r2SCAN+D3(BJ)-ATM predicts that Zr2Pd3AlCl2 in I-4m2 (under 1 GPa) has a density of states within about 0.2 eV of the Fermi energy of 0.466 states/eV per atom.